DFT results

formula & space group & method & remark & result \\
\hline
Sn2AgBa8 & C2/m, no. 12 & DFT-r2SCAN & - & average Bader volume of Ba 40.8 Å^3; average Bader volume of Ag 58.4 Å^3; average Bader volume of Sn 62.8 Å^3 \\
CoCaGe2 & Cmcm, no. 63 & DFT-r2SCAN & - & Ca 3d contribution to N(E_F) in states per eV per Ca atom 0.32; Co 3d contribution to N(E_F) in states per eV per Co atom 1.00; Ge 4s contribution to N(E_F) in states per eV per Ge atom 0.043; Ge 4p contribution to N(E_F) in states per eV per Ge atom 0.34 \\
MnCa3O4 & Cmmm, no. 65 & r²SCAN+U & - & mean atomic volume 13.0 Å³ per atom \\
Rb2Cd2Te2S & C2/m & r²SCAN+rVV10 & - & computed SOC-corrected minimum direct gap 1.88 eV \\
BaAgSn3 & I4mm & DFT-r2SCAN & - & imaginary part of the interband dielectric function at 0.5 eV 39; imaginary part of the interband dielectric function at 0.75 eV 43; imaginary part of the interband dielectric function at 1 eV 31; imaginary part of the interband dielectric function at 1.25 eV 23; imaginary part of the interband dielectric function at 1.5 eV 24; imaginary part of the interband dielectric function at 2 eV 21 \\
Ba5Na2Br12 & C2/m, no. 12 & r²SCAN+rVV10 & - & energy above hull (E_hull) 80 meV atom⁻¹; atomization energy per atom 3.96 eV/atom; density 3.98 g cm⁻³ \\
SnPd5Mn & P4/mmm, no. 123 & DFT-r2SCAN & - & plasma frequency ω_p 5.33 eV; root-mean-square Fermi velocity 6.60 ×10⁵ m/s; ρλ 12.8 ×10⁻¹⁶ Ω m²; lowest Drude plasma frequency 5.12 eV; highest plasma frequency ω_p in any direction 5.73 eV; product of resistivity and electron mean free path along the most favourable axis 11.9 ×10⁻¹⁶ Ω m² \\
HfLa3Tl3S8 & R-3m, no. 166 & r²SCAN+rVV10 shifted to the HSE06 gap & - & refractive index at 589 nm (E ⊥ c) 2.71; refractive index along the c axis at 589 nm 2.75 \\
Tl3IBr4 & Pmmn, no. 59 & r²SCAN+rVV10 & - & main component V_zz of the EFG tensor at I 157 ×10²¹ V/m²; electric field gradient asymmetry η at the iodine nucleus 0.05; I quadrupolar coupling magnitude 2619 MHz; highest NQR transition frequency for I 785 MHz \\
TmDyCs2Se4 & P2/m, no. 10 & r²SCAN+rVV10 & - & electron effective mass 0.45 m_e \\
Y2Ni3P & Fmmm & DFT-r2SCAN & - & mean atomic volume 17.0 Å³ per atom \\
Cm3NbO7 & Cmcm, no. 63 & DFT-r2SCAN & - & ΔH_f -3.41 eV/atom \\
TiV2PtN & P4/mmm & DFT-r2SCAN & metallic, and in good metals electrons carry most of the heat & K/G 1.68; v_l 6.47 km/s; transverse speed of sound 3.73 km/s; average speed of sound 4.14 km/s; T_Debye 528 K; minimum phonon thermal conductivity 1.4 W/mK \\
PbKP & P6_3mc, no. 186 & r²SCAN+rVV10 & - & mean Bader charge on potassium atoms 0.75 e; mean Bader charge on lead atoms 0.28 e; mean Bader charge on phosphorus atoms -1.03 e \\
Pd6La2SbP & Pmmn, no. 59 & DFT-r2SCAN & - & average Bader volume of La 22.4 Å^3; average Bader volume of Pd 20.3 Å^3; average Bader volume of Sb 24.7 Å^3; average Bader volume of P 15.4 Å^3 \\
C17H13F3N2O3S & P-1 & r²SCAN+rVV10 & - & minimum C–H interatomic distance 1.07 Å; shortest C–C distance 1.20 Å; minimum C–N interatomic distance 1.33 Å; minimum C–F interatomic distance 1.34 Å; minimum O–S interatomic distance 1.45 Å \\
NiLa6Sb2 & P-62m, no. 189 & r²SCAN+rVV10 & - & N(E_F) including spin-orbit coupling 0.84 per eV per atom \\
BiPd2Sr & Pna2_1, no. 33 & DFT-r2SCAN & - & main component V_zz of the EFG tensor at Sr 3.59 ×10²¹ V/m²; electric field gradient asymmetry η at the strontium nucleus 0.56; Sr quadrupolar coupling magnitude 26.5 MHz; highest NQR transition frequency for Sr 4.29 MHz; main component V_zz of the EFG tensor at Bi 31.5 ×10²¹ V/m²; electric field gradient asymmetry η at the bismuth nucleus 0.49 \\
NiZrMg14 & P-6m2, no. 187 & DFT-r2SCAN & - & color coordinate L* 88; CIELAB a* 1; b* (CIELAB color) 1; chroma (C*_ab) 1 \\
C8H6F8N4O8 & P2_1/c, no. 14 & r²SCAN+rVV10 & - & mean Bader charge on carbon atoms 1.29 e; mean Bader charge on hydrogen atoms 0.27 e; mean Bader charge on oxygen atoms -0.82 e; mean Bader charge on nitrogen atoms -0.03 e; mean Bader charge on fluorine atoms -0.66 e \\
CoTlLiF6 & P4_2nm, no. 102 & r²SCAN+U shifted to the HSE06 gap & - & zero-frequency electronic refractive index 1.61; optical dielectric constant 2.59; refractive index n (λ = 589 nm) 1.64; Δn(λ → ∞) 0.051; 589 nm birefringence 0.061; direct absorption onset at α = 1 μm⁻¹ 3.19 eV \\
Ru2MgSb2 & I4/mmm, no. 139 & DFT-r2SCAN & - & mean Bader charge on magnesium atoms 1.58 e; mean Bader charge on ruthenium atoms -0.67 e; mean Bader charge on antimony atoms -0.12 e \\
InTl2CsCl6 & R-3, no. 148 & r²SCAN+rVV10 & - & energy above hull (E_hull) 60 meV atom⁻¹; atomization energy per atom 3.14 eV/atom; density 4.35 g cm⁻³; ΔE_f with SOC -1.505 eV/atom \\
Pt2IrNb3 & P4/mmm, no. 123 & DFT-r2SCAN & - & mean atomic volume 16.1 Å³ per atom \\
lanthanum scandium borate & C2/c, no. 15 & r²SCAN shifted to the HSE06 gap & - & direct absorption onset at α = 1 μm⁻¹ 6.65 eV; computed blueshift of the absorption onset from the bandgap 0.21 eV; direct absorption onset at α = 10 μm⁻¹ 6.88 eV; direct absorption coefficient at 589 nm 0.00 per μm; ideal solar conversion efficiency of a 0.5 micron thick PV cell without phonon-assisted absorption 0.0 % \\
Ti3MnSr4O12 & Im-3m, no. 229 & r²SCAN+U & - & shear modulus μ 124 GPa; modulus of elasticity 306 GPa; Poisson ratio 0.23; density 5.26 g cm⁻³; bulk modulus 189 GPa; universal anisotropy factor A_U 0.00 \\
ZnCu2Y2 & P4/mbm, no. 127 & DFT-r2SCAN & - & D(E_F) 0.86 per eV per atom \\
NiY6As2 & P-62m, no. 189 & DFT-r2SCAN & - & average Bader volume of Y 19.9 Å^3; average Bader volume of Ni 33.3 Å^3; average Bader volume of As 34.9 Å^3 \\
Mn4GaAlC2 & P-6m2 & DFT-r2SCAN & - & Mn 3d contribution to N(E_F) in states per eV per Mn atom 0.60; Ga 4s contribution to N(E_F) in states per eV per Ga atom 0.007; Ga 4p contribution to N(E_F) in states per eV per Ga atom 0.10; Al 3p contribution to N(E_F) in states per eV per Al atom 0.11; C 2p contribution to N(E_F) in states per eV per C atom 0.036 \\
Bi3Ga3Zr10 & P-62m, no. 189 & DFT-r2SCAN & metallic, and in good metals electrons carry most of the heat & K/G 2.06; v_l 4.70 km/s; transverse speed of sound 2.55 km/s; average speed of sound 2.85 km/s; T_Debye 303 K; minimum phonon thermal conductivity 0.69 W/mK \\
Ga4ZnPt3La2 & P-4m2, no. 115 & DFT-r2SCAN & - & ρλ product along the least favorable axis 34.5 ×10⁻¹⁶ Ω m² \\
thallium triiodide & Pnma, no. 62 & r²SCAN+rVV10 & - & effective mass of electrons along the crystallographic c axis 0.85 m_e; electron mass parallel to the a-axis 0.88 m_e; electron effective mass along b 2.1 m_e \\